DFT results

## wurtzite GaN [P6₃mc, no. 186], nearest-neighbor O_{N}–Ge_{Ga} pair, q = 0, point group Cs
PBEsol at r2SCAN's lattice results
mean distance from O to 3 Ga neighbours (for the defect's O): 1.892 Å